First-principles data

r2SCAN run on InRh2Ge (space group Pmmn, no. 59) finished: shear modulus μ = 51.0 GPa, elastic modulus = 137 GPa, Poisson's ratio = 0.35, theoretical density = 9.51 g/cc, bulk modulus = 148 GPa, universal anisotropy index A^U = 1.4
r2SCAN+rVV10 run on Ba2Ag2HfSe5 (space group C2/m) finished: E_hull = 30 meV atom⁻¹, cohesive energy = 4.56 eV/atom, theoretical density = 6.71 g/cc, energy of formation including the spin-orbit interaction = -1.463 eV/atom
r2SCAN run on VCr2S4 (space group Cm, no. 8) finished: bandgap pressure coefficient α_P = 5.4 meV/GPa, theoretical dE_g/d ln V = -0.44 eV, theoretical change in the smallest direct energy gap per unit volumetric strain = -1.07 eV, logarithmic derivative of the magnetic moment with respect to volume = 0.58, bulk modulus = 81.5 GPa
r2SCAN run on Zn2Pt2Ti (space group Cmmm, no. 65) finished: ρλ along the worst axis = 27.6 ×10⁻¹⁶ Ω m²
r2SCAN run on YAsP4 (space group P21/m, no. 11) finished: enthalpy of formation = -0.63 eV/atom
r2SCAN run on MgFeAs (space group P4/nmm) finished: density of states at the Fermi level = 0.033 per eV per atom
r2SCAN run on Cu2Mg7Ca3 (space group R-3m, no. 166) finished: theoretical density = 2.34 g/cc
r2SCAN+rVV10 shifted to the HSE06 gap run on InAsS3 (space group Cmc21, no. 36) finished: theoretical absorption onset relative to the band gap = 0.62 eV, absorption threshold for vertical transitions at α = 10 μm⁻¹ = 2.42 eV, direct absorption coefficient at 589 nm = 0.65 per μm, theoretical maximum power conversion efficiency of a 0.5 μm thick solar cell from direct absorption = 12.9 %